First-principles data

Crystal & System & Method & Remark & Lattice constant (fixed at the monolayer value) [Å] & Change in the electrostatic potential step (top vacuum minus bottom vacuum) [mV] & Reversible 2D polarisation P⊥ (half the absolute change in perpendicular dipole moment per unit area) [pC/m] & Sliding energy barrier [meV per unit cell] & Interlayer sliding barrier per unit area [meV/Å²] & Maximum interlayer shear stress [MPa] \\
\hline
antiparallel bilayer CdBr₂ sliding from AbC AcB to AbC BaC stacking & stacking notation starts at the bottom, capitals mark anions & LDA & not checked against measurements & 3.891 & -9.7 & 0.043 & 13.07 & 0.997 & 229 \\